perovskite BaTiO3 with 1 K for Ba and 1 Ta for Ti per 8 formula units, single SQS, zero stress, space group Cm, pseudocubic a ≤ b ≤ c by PBEsol on r2SCAN+rVV10 geometries (remark: this method missed its lab check) -> electronic contribution to the permittivity along a 5.80, ion-clamped dielectric constant along b 5.80, clamped-ion dielectric constant in the c direction 5.79
perovskite-phase CaTiO3 with 2 gadolinium substituted for calcium and 1 calcium vacancy for every 8 formula units, lowest-energy configuration found, zero stress, space group Pm, pseudocubic axes with a ≤ b ≤ c by GGA-PBEsol (remark: the same calculation in PBEsol on the r2SCAN+rVV10 structure missed its lab check) -> electronic contribution to the permittivity along a 6.16, ion-clamped dielectric constant along b 5.99, clamped-ion dielectric constant in the c direction 6.05
perovskite SrZrO3 with 1 Al substituting for Zr and 1 H interstitial per 8 formula units, most stable configuration found, fully relaxed, P1 symmetry, pseudocubic a ≤ b ≤ c by LDA (remark: the same calculation in PBEsol on the r2SCAN+rVV10 structure missed its lab check) -> electronic contribution to the permittivity along a 4.61, ion-clamped dielectric constant along b 4.43, clamped-ion dielectric constant in the c direction 4.59
superlattice of alternating (111) layers of rock-salt MgO and CaO, R-3m structure, 3/1 cation layers per period, no external stress, a ≤ b ≤ c in pseudocubic notation by PBEsol on r2SCAN+rVV10 geometries (remark: this method missed its lab check) -> electronic contribution to the permittivity along a 3.45, ion-clamped dielectric constant along b 3.45, clamped-ion dielectric constant in the c direction 3.45
rock-salt-structured CaO with Ca-site Zn substitution (1 in 16 f.u.), space group Im-3m, no applied stress, a ≤ b ≤ c in the pseudocubic setting by GGA-PBEsol (remark: the same calculation in PBEsol on the r2SCAN+rVV10 structure missed its lab check; functionals give different space groups) -> electronic contribution to the permittivity along a 3.96, ion-clamped dielectric constant along b 3.96, clamped-ion dielectric constant in the c direction 3.96
perovskite SrTiO3 with 4 Ba for Sr in 8 formula units, one quasi-random cell, (111) film at 0% biaxial strain, space group Cc, pseudocubic axes a ≤ b ≤ c by PBEsol on r2SCAN+rVV10 geometries (remark: this method missed its lab check; for one orientation of the dopants) -> electronic contribution to the permittivity along a 6.13, ion-clamped dielectric constant along b 6.09, clamped-ion dielectric constant in the c direction 6.09
perovskite BaZrO3:Zn (1 Zn_Ba per 8 f.u.), σ = 0, SG P1, apc ≤ bpc ≤ cpc by PBEsol on r2SCAN+rVV10 geometries (remark: this method missed its lab check) -> electronic contribution to the permittivity along a 4.96, ion-clamped dielectric constant along b 4.86, clamped-ion dielectric constant in the c direction 4.90
(Ca, Hf) co-substituted perovskite SrTiO3 (1 Ca on Sr sites and 1 Hf on Ti sites per 8 formula units), SG P1, 1 SQS cell, unstressed, pc axes a ≤ b ≤ c by GGA-PBEsol (remark: the same calculation in PBEsol on the r2SCAN+rVV10 structure missed its lab check) -> electronic contribution to the permittivity along a 5.76, ion-clamped dielectric constant along b 5.83, clamped-ion dielectric constant in the c direction 5.72